Calculated properties

Q: What does DFT (PBEsol) give for Sn incorporated on the As sublattice in As1 Cu1 Sr1 (P63/mmc, no. 194) (4.17% Sn)?
A: The D(E) averaged from about 0.4 eV below to about 0.4 eV above EF is 0.129 states/eV per atom.

Task: estimate the r2SCAN meta-GGA result for Al1 La2 Pd3 Zn4 (P-4m2, no. 115).
Answer: D(E) averaged from about 0.4 eV below to about 0.4 eV above EF 0.529 states/eV per atom

Q: What does TM give for Pd3 Se2 (Cmcm, no. 63)?
A: The D(E) averaged from about 0.4 eV below to about 0.4 eV above EF is 0.622 states/eV per atom.

Q: What does r²SCAN+rVV10 give for Zr4CoAg (P4/mmm)?
A: The D(E) averaged from about 0.4 eV below to about 0.4 eV above EF is 0.656 states/eV per atom, the spin polarization P close to the Fermi level is -2.94 % and the maximum atom-resolved spin moment is 1.509 μB.